- bare Cu(111) surface, surface Cu atom (bonded to 9 Cu, and to C and Co of the adsorbate; 0.1 Å above the adsorbate-free surface's top heavy atom; one of 6 alike) beside reacted Co2(CO)8 (split into 2 × C4CoO4 (on Cu)), at a coverage of 1.14/nm²: PBEsol ΔSCF on r2SCAN+rVV10 geometries (remark: its lab check passed, but had no case like this; other products may be lower) BE(Cu 2p3/2) relative to the Fermi edge with single-line experimental calibration 933.03 eV, binding energy offset of the copper 2p3/2 photoemission peak from the substrate's own peak 0.22 eV